Simulation summary

Formula, Symmetry, Functional, Remark, Formation enthalpy [eV atom⁻¹]
ordered Ge0.5Si2.5N4, Pm, revPBE, doubtful: it includes the strain energy of another functional's geometry, -0.67